DFT results

1. N vacancy with added F near the interface of Al2O3 on GaN(0001), 1.5 Å from the Al$_{2}$O$_{3}$/Ga-face GaN(0001) interface (interface 1), on the GaN side: DFT (r2SCAN) (remark: one site in one model; the same calculation in HSE06 missed its lab check) transition level above valence band of GaN (+2/0) 1.62 eV
2. H_i near the Si$_{3}$N$_{4}$/GaN interface, both polar faces of GaN, 0.0 Å into the amorphous Si3N4 from interface 2, the N face, (000-1), of GaN against Si3N4, bonded to 1 N at charge +1, bonded to 1 N at charge -1: HISS (remark: one site in one model; a metastable level in HSE06; the H stays a proton, with its electrons on the stack's own atoms; the same calculation in HSE06 missed its lab check) transition level above valence band of GaN (0/-1) 1.05 eV
3. near-interface V_O, SiO$_{2}$ on the polar faces of GaN, 2.7 Å into amorphous SiO$_{2}$ from interface 2 (N face, (000$\bar{1}$), of GaN), site bonded to 2 Si: hybrid DFT (HSE06) (remark: one site in one model; one charge is only metastable; not converged with the cell's size; this method missed its lab check) transition level above valence band of GaN (+2/+1) 3.97 eV, transition level below conduction band of GaN (+2/+1) -0.76 eV, transition level above valence band of amorphous SiO2 (+2/+1) 5.01 eV, transition level below conduction band of amorphous SiO2 (+2/+1) 2.47 eV, transition level above valence band of GaN (+2/0) 3.23 eV, transition level below conduction band of GaN (+2/0) -0.02 eV